compound; symmetry; case; theory; remark; result
MgZnSi2O6; R3; -; DFT (PBE); -; mean atomic volume 9.2 Å3/atom
rucklidgeite (PbBi2Te4); R-3m; -; optB88-vdW; -; mean atomic volume 36.8 Å3/atom
potassium yttrium tetrafluoride (KYF4); No. 166; (11-20) face, 4.0 Å thick; HSE06@PBE; -; computed band-gap energy 8.61 eV
ordered Sn0.25Si0.75C; No. 160; O_i (q = 0) defect, 32-atom supercell, referenced to the pure elements; SevenNet-0 (machine-learned potential); -; formation energy -0.51 eV
Hf2ZrSe4Te2; C2/m; sheet, 2 layers; vdW-DF-cx; doubtful; density of states N(E) averaged over approximately EF ± 0.2 eV 0.140 states/eV per atom
ordered Zr0.5Ti0.5N; No. 166; -; DFT (PBE); -; density of states N(E) averaged over approximately EF ± 0.4 eV 0.380 states/eV per atom
BeHgTe4Zn2; No. 6; Vac_Be (q = 0) defect, 32-atom supercell, referenced to the pure elements; DFT (PBEsol); -; formation energy 1.46 eV
BiLi2S4Sc (010) surface; No. 12; 9.4 Å thick; DFT (LDA); -; electron affinity χ 4.02 eV
Ca5Sr; No. 12; -; MACE-MPA-0 (machine-learned potential); -; mean atomic volume 44.5 Å3/atom
Pt2Mo-type Ni2V; -; -; DFT (r2SCAN); -; "density of states N(E) averaged over approximately EF ± 0.2 eV 0.776 states/eV per atom; average band velocity magnitude at EF 3.799 10⁵ m/s"
Ba2O9SrTi3; No. 164; -; rigid-ion Morse (force field); -; Debye temperature derived from elastic moduli 563.7 K
CdMg3S3Se; No. 25; -; GLLB-SC; doubtful; harmonic mean of the directional hole effective masses 0.847 m_e
indium oxychloride (InOCl); No. 59; two-dimensional (2D) nanosheet, 1-layer-thick film; hybrid DFT (HSE06); -; computed Eg (direct) 4.389 eV
Hf2IMgN3; No. 123; -; DFT (LDA); doubtful: it includes the strain energy of another functional's geometry; E_f -1.80 eV/atom
Nb; -; (110) film, about 9 Å thick, with Mo for the outermost Nb; DFT (PBE); -; vacuum work function 4.39 eV
C2SiZr; No. 156; Vac_Zr (q = 0) defect (site 2 of 3), 36-atom supercell, referenced to the pure elements; MACE-MPA-0 (machine-learned potential); -; formation energy 5.45 eV
Ti2CN; P4/mmm; P substituting for C, 1 in 8; DFT (PBEsol); -; "unit-cell edge length a 3.036 Å; cell parameter along the c axis 4.296 Å; average distance from the dopant site to its 6 nearest neighbors 2.278 Å; volumetric strain based on volume per atom 3.318 %"
rock-salt ZrN; Fm-3m; (110) surface, 4.8 Å film; SevenNet-0 (machine-learned potential); -; surface energy σ 2.31 J m-2
Al2GaInO6; No. 146; Mo_Al defect (site 2 of 2), 1 out of 8; DFT (r2SCAN); -; "unit-cell edge length a 5.042 Å; cell parameter along the c axis 13.54 Å; average distance from the dopant site to its 6 nearest neighbors 2.096 Å; volumetric strain based on volume per atom 2.872 %"
CNTiV (11-20) surface; No. 160; 4.4 Å thick; DFT (LDA); -; surface energy σ 3.48 J m-2
CdSSeZn (11-20) surface; No. 160; 4.0 Å thick; DFT (r2SCAN); -; ionization energy 6.20 eV
LiSc2Ga2; P4/mbm; (100) surface, 6.9 Å film; PET-MAD-S 1.6 (machine-learned potential); -; surface energy σ 1.45 J m-2
W2Te3S; -; sheet; RPBE; doubtful: it includes the strain energy of another functional's geometry; E_f -0.22 eV/atom
NbWC2; P4/mmm; -; RPBE; -; "density of states N(E) averaged over approximately EF ± 0.4 eV 0.449 states/eV per atom; mixing enthalpy with respect to Fm-3m NbC and Fm-3m WC -7.115 meV atom⁻¹"
In3Al2AsSb4; R3m; (11-20) surface, 4.4 Å film; DFT (PBEsol); -; surface energy σ 0.40 J m-2
ilmenite CdSnO3; R-3; (0001) surface, 5.0 Å film; MACE-MPA-0 (machine-learned potential); -; surface energy σ 0.60 J m-2
Pt2S2SeTe; No. 8; -; PET-OMat-S (machine-learned potential); doubtful: it relaxed to a cell whose proportions differ from the given one's by over 8%; "modulus of rigidity (Hill average) 21.03 GPa; VRH-averaged elastic modulus E 50.84 GPa; Poisson's ratio (Voigt–Reuss–Hill average) 0.208; polycrystalline longitudinal sound velocity 2.621 km s⁻¹; transverse wave speed cT in a polycrystalline solid 1.591 km s⁻¹; Debye temperature derived from elastic moduli 186.8 K"
H6HfTi3Zr2; No. 6; -; DFT (PBE); -; E_f -0.36 eV/atom
ordered MoSe1.25S0.75; -; two-dimensional (2D) nanosheet; HSEsol; doubtful; ionization energy 5.87 eV
Li3PS2Se2 (100) surface; No. 113; 15.4 Å thick; HSE06@PBE; -; electron affinity χ 3.72 eV
BS3Sc; No. 167; -; DFT (PBE); -; CBM effective mass 0.90 m_e
3R-molybdenum disulfide; No. 160; two-dimensional (2D) nanosheet, 5-layer; DFT (LDA); -; CBM effective mass 0.69 m_e